We ran r²SCAN on ZrVO3(PO4) [P-1] and found that its ρ is 2.70 g/cm³, its energy relative to competing phases is 1 meV per atom and its cohesive energy per atom is 6.24 eV atom⁻¹.
When LiPdH [P4/mmm, no. 123] is calculated with r²SCAN, the ρ is 6.27 g/cm³, the energy relative to competing phases is 17 meV per atom, the cohesive energy per atom is 3.07 eV atom⁻¹ and the density of states at the Fermi level is 0.14 per eV per atom.
We ran r²SCAN on La2Cu2In [P4/mbm] and found that its ρ is 7.11 g/cm³, its energy relative to competing phases is 2 meV per atom, its cohesive energy per atom is 3.98 eV atom⁻¹ and its density of states at the Fermi level is 0.69 per eV per atom.
When BaGa4B5 [P4/mmm] is calculated with r²SCAN, the ρ is 5.50 g/cm³, the energy relative to competing phases is 72 meV per atom, the cohesive energy per atom is 4.70 eV atom⁻¹ and the density of states at the Fermi level is 0.18 per eV per atom.
When Ra3SnSe3S [Cmc21, no. 36] is calculated with r²SCAN+rVV10, the ρ is 6.49 g/cm³, the energy relative to competing phases is -1 meV per atom and the cohesive energy per atom is 4.30 eV atom⁻¹.
When Ho2CBi [P63/mmc] is calculated with r²SCAN, the ρ is 10.29 g/cm³, the energy relative to competing phases is 28 meV per atom and the density of states at the Fermi level is 0.26 per eV per atom.
When TaSeS [R3m, no. 160] is calculated with rev-vdW-DF2, the ρ is 7.85 g/cm³, the energy relative to competing phases is 2 meV per atom and the density of states at the Fermi level is 0.88 per eV per atom.
When ThTe [P-6m2, no. 187] is calculated with r²SCAN+rVV10, the ρ is 9.47 g/cm³, the energy relative to competing phases is 30 meV per atom, the cohesive energy per atom is 5.68 eV atom⁻¹ and the density of states at the Fermi level is 0.313 per eV per atom. Experimentally, ThTe (CsCl type, Pm-3m) has a density of 10.61 g/cm³ (X-ray density).
We ran r²SCAN on Cs2NaLuCl6 double perovskite [Fm-3m] and found that its ρ is 3.71 g/cm³ and its cohesive energy per atom is 3.91 eV atom⁻¹.
When KFe2As2 [I4/mmm, no. 139] is calculated with r²SCAN, the ρ is 4.61 g/cm³, the cohesive energy per atom is 3.55 eV atom⁻¹ and the density of states at the Fermi level is 0.39 per eV per atom.
When BaGe(AsO4)2 [C2/m, no. 12] is calculated with r²SCAN, the ρ is 4.82 g/cm³, the energy relative to competing phases is -2 meV per atom and the cohesive energy per atom is 4.76 eV atom⁻¹.
We ran r²SCAN on CaAgSn [P63mc, no. 186] and found that its ρ is 6.03 g/cm³, its cohesive energy per atom is 3.25 eV atom⁻¹ and its density of states at the Fermi level is 0.428 per eV per atom.
We ran r²SCAN+rVV10 on RbBr3 [R-3m, no. 166] and found that its ρ is 4.05 g/cm³, its energy relative to competing phases is 31 meV per atom and its cohesive energy per atom is 2.35 eV atom⁻¹.
We ran r²SCAN on Ti2TaO [R-3m, no. 166] and found that its ρ is 8.82 g/cm³, its energy relative to competing phases is 48 meV per atom and its density of states at the Fermi level is 0.64 per eV per atom.
When Li2SrNi2P2 [R-3m, no. 166] is calculated with r²SCAN, the ρ is 4.25 g/cm³, the energy relative to competing phases is 48 meV per atom, the cohesive energy per atom is 3.79 eV atom⁻¹ and the density of states at the Fermi level is 0.52 per eV per atom.
When Li3InTe2I2 [R-3m, no. 166] is calculated with r²SCAN+rVV10, the ρ is 5.01 g/cm³ and the cohesive energy per atom is 2.94 eV atom⁻¹.